First-principles data

Crystal & Space group & Case & Theory & Calculated widest gap near the Fermi level [eV] & Calculated gap between filled and empty levels [eV] \\
\hline
Ti3SiO8 & Pm & - & DFT-r2SCAN & 3.074 & 3.074 \\
Ruddlesden-Popper Ba2ZrO4 & - & substitutional Gd impurity at the Ba site, sublattice concentration 1/10 & DFT-HSE06 & 4.415 & 0.000 \\